Simulation summary

Crystal & Space group & Case & Method & Remark & Result \\
\hline
alpha-Al$_{2}$O$_{3}$ & - & $\mathrm{Ta_{i}}$, charge 0, spin 1/2, about C1 symmetry, nucleus: O with 3 Al at 1.83 to 1.93 Å and 1 Ta at 2.16 Å, 2.16 Å from the atom with the most spin & PBEsol on HSE06 geometries & - & Fermi contact hyperfine coupling a$_{iso}$ of ¹⁷O 0.06 MHz; anisotropic part b of the ¹⁷O hyperfine interaction (A∥ = a$_{iso}$ + 2b) -4.75 MHz; quadrupolar coupling constant χ of oxygen-17 -1.72 MHz; Voronoi spin population of the atom 0.053 electrons \\
isolated V adatom on W(110) & - & - & r2SCAN+rVV10 & this method missed its lab check on barriers; functionals disagree on its spin & lowest hopping diffusion barrier 0.567 eV \\
rock-salt PbSe & Fm-3m & Zn on Pb's site, in the growth that favours it most, with chemical potentials relative to the elements of -1.66 eV for Zn and -1.33 eV for Pb & r2SCAN+rVV10 with HSE06 band edges & not checked against measurements & formation energy E$_{f}$ of the defect with charge 0 for a Fermi level at the top of the valence band 0.97 eV; defect formation enthalpy with the Fermi energy at midgap 0.97 eV \\
CoCp(CO)2 adsorbed on chlorinated rutile TiO2(110), with 2.6 terminal Cl and 2.6 bridging Cl per nm² & - & molecular adsorption, coverage 0.87 nm⁻² & rev-vdW-DF2//r2SCAN+rVV10 & not checked against measurements; depends on the slab's thickness & E$_{ads}$ (negative for stable adsorption) -0.94 eV \\
HI* → H* + I* on mixed Al/Ir-terminated IrAl(110), I-precovered at 4.9 per nm² & - & cell cross-section 1.02 nm^2 & harmonic transition-state theory on RPBE//rev-vdW-DF2 & the reactant is unbound in this method, so this means little & 200 °C forward rate constant, log10(k/s⁻¹) 11.4; 300 °C forward rate constant, log10(k/s⁻¹) 11.7; 400 °C forward rate constant, log10(k/s⁻¹) 11.9 \\
the aqueous cleavage of the Si-N bond of SiF3-NHSiH3 (a cluster model of silicon nitride) by HF2⁻ & - & 2 further explicit waters, etchant at 1 mol/L, an alternative to the lowest path found, associative path & ωB97M-V/C-PCM//B3LYP-D4 & this method missed its lab check; ωB97M-V's Si-N barriers are far below those from measured etch rates & ΔG‡(25 °C, largest rise from reactants or any earlier minimum) 28.5 kJ/mol \\
bixbyite In$_{2}$O$_{3}$ & - & $\mathrm{F_{i}}$-$\mathrm{Zn_{In}}$ associate, charge -1, spin 1/2, on the In site with 6 O at a mean 2.18 Å, about C1 symmetry, nucleus: F with 2 In at 2.13 to 2.15 Å and 1 O at 2.34 Å, part of the defect, 2.34 Å from the atom with the most spin & DD-PBE0 on HSE06 geometries & - & isotropic ¹⁹F hyperfine coupling constant 111 MHz; ¹⁹F dipolar hyperfine coupling T (A∥ = A$_{iso}$ + 2T) 105 MHz; Voronoi spin population of the atom 0.050 electrons \\
hexagonal La$_{2}$O$_{3}$ with a bare (0001) surface & - & O atom (bonded to C, and to 3 La of the surface) of intact adsorbed Mo(CO)6, surface coverage 0.83 nm⁻² & HSE06 ΔSCF on r2SCAN+rVV10 geometries & its lab check passed, but had no case like this; a bond of the surface opens; a little less sure, as it converged slowly & O 1s core-level binding energy (CLBE, from the surface's pre-adsorption vacuum level, aligned to one measured peak) 535.61 eV \\
non-crystalline Ga-Zn oxide of metal composition Ga:Zn = 1:2 & - & Zn atom (neighbours O at 1.91, 1.93, 2.11 and 2.48 Å; nearest metal Ga at 2.87 Å; 1.88 Å from the defect) at an O vacancy (charge +1; the missing O was bonded to 1 Ga and 2 Zn; nearest metals Ga at 1.6 Å, Zn at 1.9 Å, Zn at 2.1 Å, Ga at 2.9 Å and Zn at 3.4 Å) & LAK on r2SCAN geometries & not checked against measurements; a learned potential made the glass; the isotropic part lacks core polarization; this form is never the stable one in HSE06 & a$_{iso}$(⁶⁷Zn) 10.7 MHz; smallest-magnitude principal component of the zinc-67 hyperfine interaction 0.1 MHz; ⁶⁷Zn hyperfine principal value (intermediate in magnitude) 7.2 MHz; ⁶⁷Zn hyperfine tensor eigenvalue of greatest magnitude 24.8 MHz \\
β-ZrF4(100) with one added ZrF4 unit & - & ligand transfer F* + SiCl4 → Cl* + SiFCl3, which hands Cl to the added Zr atom (originally bonded to 6 F; already with 2 Cl in place of as many F), 1.54 nm² cell & rev-vdW-DF2//r2SCAN+rVV10 & not checked against measurements; the product has a lower form & reaction energy from the separated reactants to the separated products 0.32 eV; energy change on desorption of the gaseous product 0.24 eV \\
amorphous In-Zn oxide (In:Zn = 5:1) & - & O atom (neighbours Zn at 2.11 Å (which has 5 O), Zn at 2.16 Å (4 O), In at 2.17 Å (5 O), In at 2.18 Å (3 O); 2.62 Å from the defect) at an O vacancy (charge 0; the missing O was bonded to 2 In and 1 Zn; nearest metals In at 1.2 Å, In at 2.1 Å, Zn at 2.2 Å, Zn at 3.1 Å and In at 3.4 Å), 1 eV broadening, energy scale calibrated to ZnO's measured peak & LAK with a full core hole on r2SCAN geometries & such values missed their lab check; a learned potential made the glass & O K-edge absorption threshold (taken at a cross-section of 0.25 Mb) 531.03 eV; absorption-weighted mean photon energy ⟨E⟩ at the O K edge from 528 to 548 eV 538.33 eV; O K-edge XANES peak energy (peak 1 of 4) 532.1 eV; energy of the 2nd of 4 peaks in the O K-edge XANES 535.1 eV; position of the 3rd of 4 oxygen K-edge X-ray absorption peaks 540.9 eV; O K-edge XAS peak position (4th of 4 peaks) 545.0 eV \\
interstitial O defect near the a-Al$_{2}$O$_{3}$/β-Ga$_{2}$O$_{3}$ interface with ($\bar{2}$01) orientation & - & 3.1 Å from interface 1 in a-Al$_{2}$O$_{3}$, coordinated by 2 Al and 1 O in the +2 charge state and by 3 Al in the -2 charge state & DFT-r2SCAN & one site in one model; shallow levels aren't counted; its depth differs with its charge & stable charge state at E$_{F}$ = VBM of β-Ga$_{2}$O$_{3}$ 2 e; most stable charge state q with Fermi level at the conduction-band minimum of β-Ga$_{2}$O$_{3}$ -2 e \\
hydroxylated MgO(111), with 13.1 bridging OH per nm² & - & reaction O-H* + Si2Cl6 → O-Si(SiCl3)Cl2* + HCl (first ligand exchange; SiCl3 = trichlorosilyl), slab area 0.91 nm² per cell & HSE06-D3(BJ)//r2SCAN+rVV10 & not checked against measurements & reaction energy from separated reactants to separated products -1.58 eV; ΔE$_{rxn}$ from separated reactants to products still adsorbed on the surface -1.89 eV; energy required to desorb the gaseous product 0.31 eV \\
wurtzite AlN & P63mc & Cd on Al's site, charge 0, spin 1/2, about C3v symmetry, nucleus: Cd with 4 N at 2.12 to 2.26 Å, part of the defect, 2.26 Å from the atom with the most spin & DD-PBE0 on HSE06 geometries & the isotropic part lacks core polarization & isotropic part of the hyperfine interaction with cadmium-111 425 MHz; anisotropic ¹¹¹Cd hyperfine coupling constant b (A∥ = a + 2b) -57.2 MHz \\
Cu(iPr-amd) adsorbed on Al-terminated θ-CuAl2(001) precovered with 1.1 iPr-amd per nm² & - & 1.83 nm² cell, iPr-amd: N,N'-diisopropylacetamidinate & rev-vdW-DF2 & this method missed its lab check on clean surfaces & adsorption energy (negative values indicate binding) -4.42 eV; ΔΔE_ads vs. clean surface (positive = weaker binding) -0.10 eV \\
a-In-Sb-O (In:Sb = 5:1) containing an H_i defect & - & - & HSE06 (relaxed in HSE06) & a learned potential made the glass; not checked against measurements; in r2SCAN it would probably ionise first at some sites & standard deviation over sites of the lowest single-hop migration barrier for H moving between metal atoms, charge state -1 0.19 eV \\
inverse spinel Zn$_{2}$SnO$_{4}$ & P4$_{1}$22 & $\mathrm{As_{i}}$ & DFT-HSE06 & the guest may have taken a host atom's site & nearest-neighbor As-O distance (charge state +5) 1.83 angstrom \\
AlCl adsorption on RhAl(110) terminated by both Al and Rh, bearing 4.9 preadsorbed AlCl per nm² & - & cell cross-section 1.01 nm^2 & rev-vdW-DF2 & - & shortest adsorbate-to-substrate Al–Rh bond distance 2.36 angstrom; shortest bond from adsorbate Al to surface Al 2.89 angstrom; Al-Cl bond length of the adsorbed species 2.12 angstrom \\
the aqueous cleavage of the Si-C bond of SiF3-CH2Si(OH)3 (a cluster model of SiC or SiCO) by HF2⁻ & - & 3 further explicit waters, etchant at 1 mol/L, associative path & ωB97M-V/C-PCM//B3LYP-D4 & this method missed its lab check & reactant-complex free energy at 25 °C, referenced to the free reactants 7.7 kJ/mol; G(TS1) − G(separated reactants) for Si–F bond formation with H transfer at 25 °C 15.1 kJ/mol; ΔG of the first intermediate (adduct) vs. separated reactants at 25 °C -9.0 kJ/mol; Gibbs energy change from the separated reactants to transition state 2 (formation of the Si–F bond accompanied by hydrogen transfer) at 25 °C 33.6 kJ/mol; relative Gibbs energy of the adduct INT2 (25 °C, separated reactants as zero) 21.3 kJ/mol; Gibbs energy of the third transition state relative to the separated reactants (Si-C breaks and 3 H transfers, 25 °C) 100.5 kJ/mol \\
4H-SiC & - & $\mathrm{Ga_{Si}}$-$\mathrm{B_{Si}}$ associate, 4H polytype, charge 0, C1 symmetry, atom: the defect's B, with 3 C as neighbours & DFT-r2SCAN & - & maximum eigenvalue of the atom's 3×3 on-site Hessian block (all other atoms frozen) 20.4 eV/Å²; on-site IFC (intermediate axis, other atoms fixed) 17.4 eV/Å²; smallest eigenvalue of the on-site force-constant matrix with all other atoms held fixed 7.09 eV/Å² \\
subsurface interstitial S in stepped Ru(10$\bar{1}$5) & - & most stable subsurface site at depths of 2.15 to 4.3 Å, 1.0 S per nm² & r2SCAN+rVV10 on rescaled rev-vdW-DF2 geometries & the same calculation in rev-vdW-DF2 missed its lab check on pure metals; a host atom moved far off its site; metastable, as a structure with a displaced host atom lies over 1 eV lower & absorption energy (μ_S = E(H$_{2}$S) − E(H$_{2}$), gas-phase references, exothermic negative) 3.71 eV; relative energy (on-surface sulfur taken as zero) 6.71 eV \\
zirconium carbide (ZrC) & Fm$\bar{3}$m & interstitial Li diffusion & optB86b-vdW on r2SCAN geometries & not checked against measurements & migration barrier in all three dimensions 1.45 eV; highest saddle-point energy along the Li diffusion path relative to bulk Li 4.64 eV \\
bare β-Ga$_{2}$O$_{3}$(010) slab & - & etch step COF2(g) → COF (on 1 Ga and 1 O) + F (on 2 Ga), with the surface's Ga-O parted (COF2 breaking its C-F bond), supercell cross-section 1.37 nm² & r2SCAN+rVV10 & the surface is metastable, as it has a lower form; charges from the smooth valence density & sum of the Bader charges of the atoms from the gas phase (products adsorbed) -0.16 e \\
Mo((CH3)3CN)2Cl2 adsorbed on Mo(110) precovered with 14.3 Zn per nm² & - & cell cross-section 1.75 nm^2 & rev-vdW-DF2 & an adsorbed state may be short-lived & shortest adsorbate-to-substrate Mo–Zn bond distance 2.60 angstrom; shortest adsorbate-to-substrate N–Zn bond distance 2.15 angstrom; shortest adsorbate-to-substrate Cl–Zn bond distance 2.32 angstrom; maximum C–C bond distance in the adsorbate 1.54 angstrom; length of the longest Mo-N bond within the adsorbed species 1.83 angstrom; length of the longest C-N bond within the adsorbed species 1.48 angstrom \\